Simulation summary

Crystal	Case	Method	Shortest Ti-Mo distance from the solute [angstrom]	Bader charge on the Ti solute atom [e]	Voronoi volume of the Ti solute [Å^3]
Ti at the Σ17 (530)[001] STGB in bcc Mo	most stable site, one solute atom per 0.87 nm²	DFT (r2SCAN)	2.68	1.22	16.4